Calculated properties

When ZrSc₂Ag₂O₆ (space group C2/m, no. 12) is calculated with r2SCAN meta-GGA, the total magnetic moment per atom is 0.00 μB/atom.

We ran HSE06 with spin-orbit coupling where it matters, at 300 K on Mg2Be6Te3Se5 (space group P1) and found that its m*_DOS,h (HSE06) is 0.57 m_0.

When AlCrAu₂ (space group I4/mmm, no. 139) is calculated with r2SCAN meta-GGA, the volume is 16.2 Å³ per atom.

When Ta₃AuBi₁₁LaO₂₈ (space group P1, no. 1) is calculated with HSE06 hybrid DFT, the calculated band gap is 1.80 eV.